Calculated properties

r2SCAN+rVV10 gives the reaction GeH3SiH3(g) + H* → SiH3* + GeH4(g) (exchange with a surface group; the molecule's Si atom gives one of its own H atoms to the leaving group, and takes the surface's) at a surface Ge atom next to Si on H/Si(001)-(2×1) surface (2.36 nm² supercell) (remark: so low a frequency is only rough) a lower limit on νi of the TS imaginary mode of 125 cm^-1.
r2SCAN+rVV10 gives the reaction GeH3SiH3(g) + H* → GeH3* + SiH4(g) (exchange with a surface group; the molecule's Ge atom gives one of its own H atoms to the leaving group, and takes the surface's) at a surface Ge atom on H-covered Ge(111) (1.25 nm² cell) a minimum possible magnitude of the imaginary frequency at the saddle point of 591 cm^-1.
r2SCAN+rVV10 gives the etch step (*O)3SiF + HBr(g) → (*O)2SiBrF + *OH (HBr breaking the Si-O back bond) on amorphous SiO2 with 4.1 OH per nm² (at the Si that starts bonded to F at 1.58, O at 1.60, O at 1.61 and O at 1.63 Å, whose 1.63 Å bond breaks, 1.45 nm² cell) (remark: one patch of a glass that a learned potential made; one site of one small amorphous model; the reference surface relaxed to a lower form; the surface is metastable, as it has a lower form; so low a frequency is only rough) a lower limit on the imaginary-mode frequency νi at the saddle point of 65 cm^-1.
r2SCAN+rVV10 gives the etch step CH2F2(g) → CH2F (on 1 N) + F (on 1 Si), with the surface's N-Si parted (CH2F2 breaking its C-F bond) on pristine (10-10) facet of β-phase Si3N4 (1.32 nm² surface cell) (remark: so low a frequency is only rough) a lower limit on the imaginary-mode frequency νi at the saddle point of 65 cm^-1.
r2SCAN+rVV10 gives the etch step HF(g) → F (on 1 Ga) + H (on 1 O) (HF splitting its H-F bond, starting over Ga and O) on hydroxylated β-Ga2O3(010) with 5.8 terminal and 5.8 bridging OH per nm² (1.37 nm² surface cell) (remark: so low a frequency is only rough) a lower limit on the imaginary-mode frequency νi at the saddle point of 151 cm^-1.
r2SCAN+rVV10 gives the reaction NH2* + MeOH → OMe* + NH3 (surface group's replacement) on NH2/H-terminated GaN(10-10) (one NH2 per surface Ga, one H per surface N) (0.99 nm² supercell) (remark: so low a frequency is only rough) a lower limit on νi of the TS imaginary mode of 124 cm^-1.
r2SCAN+rVV10 predicts that the reaction OH* + MeOH → OMe* + H2O (surface group's replacement) on Y2O3(111) (bixbyite, hydroxylated, 3.1 bridging OH per nm²) (1.94 nm² supercell) (remark: so low a frequency is only rough) has a lower limit on νi of the TS imaginary mode of 94 cm^-1.
r2SCAN+rVV10 gives the reaction Sb(CH3)3(g) → Sb(CH3)2* + CH3* (dissociative adsorption; Sb(CH3)2 goes to the P atom and CH3 to the Ga atom) at two bonded surface atoms (bare Ga and bare P) on adsorbate-free GaP(110) (1.25 nm² supercell) (remark: so low a frequency is only rough) a lower limit on νi of the TS imaginary mode of 169 cm^-1.